Calculated properties

thermal ALD of Mo on Mo(110) from MoH2Cp2, then O2, doses: 10 Pa for 2 s then 100 Pa for 10 s, with 5 s purges
functional: a mean-field microkinetic model on RPBE//rev-vdW-DF2 (worse than guessing on published processes)
remark: this model missed its lab check; the model has no sink for the precursor's carbon, so any that stays limits growth; no sign that the precursor is stable; saturation is unsure, as dense layers rebuild the surface
upper bound of the ALD temperature window, 50–400 °C scan: 400 °C

thermal ALD of Rh on Rh(111) from Rh(CH2CHCHCH2)Cp, then N2H4, doses: 10 Pa for 2 s then 100 Pa for 10 s, with 5 s purges
functional: a mean-field microkinetic model on rev-vdW-DF2 (worse than guessing on published processes)
remark: this model missed its lab check; the precursor already loosens a ligand as it lands; the model has no sink for the precursor's carbon, so any that stays limits growth; no sign that the precursor is stable; rests on which adsorbates are assumed to crowd each other; the precursor may go on decomposing, so the real window may end far lower; the film may be impure
upper bound of the ALD temperature window, 50–400 °C scan: 400 °C

Ir(EtCp)(COD)/O2/CH3OH thermal ALD process for Ir on Ir(111), doses: 10 Pa for 2 s then 100 Pa for 10 s then 100 Pa for 10 s, with 5 s purges, cod: 1,5-cyclooctadiene
functional: a mean-field microkinetic model on r2SCAN+rVV10//rev-vdW-DF2 (worse than guessing on published processes)
remark: this model missed its lab check; the model has no sink for the precursor's carbon, so any that stays limits growth; no sign that the precursor is stable
upper bound of the ALD temperature window, 50–400 °C scan: 375 °C

thermal ALD recipe for Ru on Ru(0001) that doses (η4-buta-1,3-diene)(η6-ethylbenzene)ruthenium(0), O3 and H2 in that order, doses: 10 Pa for 2 s then 100 Pa for 10 s then 100 Pa for 10 s, with 5 s purges, PhEt: ethylbenzene
functional: a mean-field microkinetic model on optB88-vdW//rev-vdW-DF2 (worse than guessing on published processes)
remark: this model missed its lab check; the precursor already loosens a ligand as it lands; the model has no sink for the precursor's carbon, so any that stays limits growth; no sign that the precursor is stable
upper bound of the ALD temperature window, 50–400 °C scan: 400 °C